Computed values

Compound; Space group; Case; Method; Remark; Result
SrTiSb2; R-3m, No. 166; (11-20) surface plane, slab thickness = 8.2 Å; WC; -; electron affinity χ 3.4 eV
MgZn2S3; P63mc, No. 186; neutral Mg interstitial, 36-atom cell, μi = μi(pure element); DFT-r2SCAN; -; ΔEf 2.2 eV
CoCuAl3; R3m; -; DFT-r2SCAN; -; magnetic moment per atom 0.3 μB/atom
SiSbSe3; R-3, No. 148; 2D sheet, layer number N = 1; MVS; -; electron affinity χ 3.9 eV
PdNiGe; P4/nmm, No. 129; Pb replacing Pd, 1/8 substitution; LAK; doubtful: it includes the strain energy of another functional's geometry; substitutional energy 3.3 eV
NbW2Mo; Immm, No. 71; (010) surface plane, slab thickness = 9.0 Å; DFT-HSE06; -; theoretical E_gap 0.0 eV
indium orthovanadate-V; -; Ni replacing In, 1/4 substitution; DD-r2SCANH; doubtful; theoretical largest gap near EF 1.568 eV
V5Ru2Fe; I4/mmm, No. 139; -; DFT-r2SCAN; -; theoretical E_gap 0.0 eV
ZrS2Br2; P-1; -; rVV10; -; CBM effective mass 2.64 m_e
Sr2Bi2O2Te3; C2/m, No. 12; neutral missing Te atom (4-fold site), 27-atom cell, μi = μi(pure element); DFT-r2SCAN; -; ΔEf 1.9 eV
PrSn2; Cmmm, No. 65; -; DFT-r2SCAN; -; "density of states within about 0.2 eV of the Fermi energy 0.994 states/eV per atom; spin polarization near EF 48.39 %; maximum atom-resolved spin moment 2.227 Bohr magnetons"
MgBeZn2Te4; P3m1, No. 156; (11-20) surface plane, slab thickness = 4.2 Å; DFT-r2SCAN; -; E_surf 0.2 J/m^2
Ca2HfO4; Pbam, No. 55; Zr replacing Hf, 1/4 substitution; r2SCAN+D3(BJ); -; "theoretical largest gap near EF 4.367 eV; theoretical energy gap between occupied and unoccupied states 4.367 eV"
Sn2GeSi2; C2/m, No. 12; (100) surface plane, 10.4 Å film with H-terminated surfaces; DFT-r2SCAN; -; electron affinity χ 3.9 eV
HfRuCo2B; P2/m; Ir substituting for Ru, 1 in 6; DFT-r2SCAN; -; "cell parameter a 3.876 angstrom; unit-cell parameter b 3.876 angstrom; cell parameter along the c axis 4.050 angstrom; average distance from the dopant site to its 2 nearest neighbors 2.046 angstrom; relative change in mean atomic volume 0.161 %"
AuCu2In4; C2/m; (100) surface, 10.7 Å film; HISS; doubtful: it includes the strain energy of another functional's geometry; E_surf 0.9 J/m^2